DFT results

[DFT-r2SCAN] hexagonal ZnTe (space group #186): formation energy from the elements = -0.56 eV atom⁻¹ [experiment: ZnTe (F-43m): formation enthalpy = -117.6 kJ/mol]
[DFT-HSE06] ferroelectric LiTaO3: calculated E_g^dir = 5.49 eV [experiment: smallest direct gap = 4.9 eV (298 K)]